Computed values

Formula	System	Functional	Remark	Result
C on O's site with added H near the interface of amorphous HfO2 on amorphous InGaZn4O7	0.2 Å into the amorphous HfO2 from interface 1	HSE06 hybrid DFT	one site in one model; the glass itself may hold the carrier; the passivant doesn't stay bonded at the defect; includes a wider rearrangement of the stack; an unsure charge correction; this method missed its lab check	(+7/+5) charge transition level above the VBM of amorphous InGaZn<sub>4</sub>O<sub>7</sub> 2.11 eV
near-interfacial O_i defect in an a-Al<sub>2</sub>O<sub>3</sub>/a-InGaZn<sub>4</sub>O<sub>7</sub> stack	0.3 Å into the amorphous Al2O3 from interface 2, bonded to 3 Al at charge 0, bonded to 3 Al at charge -2	HSE06 hybrid DFT	one site in one model; a metastable level; the defect moves or rebonds away from this site; not converged with the cell's size; this method missed its lab check	(0/-1) charge transition level above the VBM of amorphous InGaZn<sub>4</sub>O<sub>7</sub> 1.86 eV; trap level (0/-1) below E<sub>C</sub> of a-InGaZn<sub>4</sub>O<sub>7</sub> 0.61 eV; (0/-1) charge transition level above the VBM of amorphous Al<sub>2</sub>O<sub>3</sub> 1.83 eV; trap level (0/-1) below E<sub>C</sub> of a-Al<sub>2</sub>O<sub>3</sub> 3.60 eV; (-1/-2) charge transition level above the VBM of amorphous InGaZn<sub>4</sub>O<sub>7</sub> 1.41 eV; trap level (-1/-2) below E<sub>C</sub> of a-InGaZn<sub>4</sub>O<sub>7</sub> 1.06 eV